Simulation summary

Formula; Space group; System; Functional; Surface energy γ [J/m2]
(100)-oriented IrCoGeSi surface; P21, no. 4; 4.7 Å film; PET-OMAD-S (machine-learned potential); 1.42